DFT results

Calculations on the N vacancy (V_N) in Li₈N₂Se [I4₁md, tetragonal] with r²SCAN with HSE06 band edges yield a no. of unpaired electrons for defect charge +3 of 0.00, a no. of unpaired electrons for defect charge +2 of 1, a no. of unpaired electrons for defect charge +1 of 0.00 and a no. of unpaired electrons for defect charge 0 of 1. Calculations on a Ge₃TeSe₂(11-20) slab [P3m1, trigonal] (outermost layer Ge₃TeSe₂, subsurface Ge₃TeSe₂, from the bulk band edges) with r²SCAN+rVV10 yield an E_vac − E_CBM of 4.2 eV. With HSE06, we obtain for a wurtzite BAs(11-20) slab [P6₃mc, hexagonal] (outermost layer BAs, subsurface BAs, from the bulk band edges) an E_vac − E_CBM of 3.1 eV. Calculations on the (010) surface of Bi2Ge2O7 [C2/m] (ending in Bi over 2 O) with r2SCAN yield a Δz of surface Bi (positive away from the slab center) of -0.23 Å. Calculations on N on O's site in TiO2-II [Pbcn] (in the growth that favours it most) with r²SCAN with HSE06 band edges (remark: further charges may be stable) yield a formation energy with the Fermi level at midgap of 2.07 eV. Calculations on the (100) facet of strontium titanium oxide Sr₄Ti₄O₁₁ [Amm2, orthorhombic] (outermost layer a half layer of Sr₂O, subsurface O) with r2SCAN yield a Δz of surface Sr (positive away from the slab center) of -0.23 Å and a Δz of surface O (positive away from the slab center) of 0.05 Å. Calculations on the (021) surface of Ca2LaRh [Cmcm] (ending in La over Rh) with r2SCAN yield an E_surf of 0.6 J/m². In the lab, MgO (Fm-3m) shows an ionisation energy of 6.7 eV (MIES). With r2SCAN, we obtain for the (210) facet of magnesium oxide MgO (outermost layer a half layer of MgO, subsurface MgO, from the bulk band edges) a valence band maximum below the vacuum level of 5.6 eV. With HSE06, we obtain for the N vacancy (V_N) in ThNI [P4/nmm, tetragonal] (remark: further charges may be stable) a (3+/2+) level relative to the valence band maximum of 1.12 eV, a (3+/2+) level's depth below the conduction band minimum of 2.59 eV, a (2+/+) level relative to the valence band maximum of 1.99 eV and a (2+/+) level's depth below the conduction band minimum of 1.72 eV. Calculations on the (110) facet of rubidium magnesium manganese oxide RbMg₄Mn₆O₁₅ [Im-3m, cubic] (outermost layer 2 Mn, subsurface 4 O) with r2SCAN yield a work function φ of 4.8 eV. Calculations on the (001) facet of Sr-Mg-In compound SrMgIn₃ [I-4m2, tetragonal] (outermost layer a half layer of Sr, subsurface In) with r2SCAN yield a work function φ of 3.1 eV. Calculations on the H interstitial (Hᵢ) in AgAuTeSe₃ [P2₁/m, monoclinic] (in the growth regime where the defect forms most readily) with r²SCAN+rVV10 with HSE06 band edges yield a formation energy at the VBM for charge state +1 of 1.16 eV, a formation energy at the VBM for charge state 0 of 1.37 eV and a formation energy at the VBM for charge state -1 of 2.18 eV. With r2SCAN, we obtain for a chemically disordered alloy of AlRhO₃ [R-3c, rhombohedral] a cell volume per atom of 10 Å^3/atom. Calculations on the (100) facet of Ho-Mg compound Ho₅Mg₂₄ [I-43m, cubic] (outermost layer 2 Mg, subsurface 2 Ho) with r2SCAN yield a half the trace of the surface stress tensor (tensile positive) of 0.5 N/m. With r²SCAN with HSE06 band edges, we obtain for Cl incorporated on the O sublattice (Cl_O) in Mg₃TeO₆ [R-3, rhombohedral] (crystallographic site 18f, atomic coordinates (0.03, 0.2, 0.4)) a no. of unpaired electrons for defect charge +1 of 0.00, a no. of unpaired electrons for defect charge 0 of 1 and a no. of unpaired electrons for defect charge -1 of 0.00. With r²SCAN with HSE06 band edges, we obtain for a Zr-on-Mg antisite defect (Zr_Mg) in magnesium zirconium nitride Mg₄ZrN₄ [P-1, triclinic] (crystallographic site 2i, (x, y, z) = (0.24, 0.55, 0.93)) (remark: further charges may be stable) a (2+/+) level relative to the valence band maximum of 2.31 eV, a (2+/+) level's depth below the conduction band minimum of 0.10 eV, a (+/0) level relative to the valence band maximum of 2.38 eV and a donor ionization energy (+/0) of 0.03 eV.